triclinic C<sub>10</sub>H<sub>16</sub>N<sub>2</sub>O<sub>2</sub> [P-1] by rVV10 -> lowest optical phonon at the zone centre (negative if imaginary) 71.18 cm⁻¹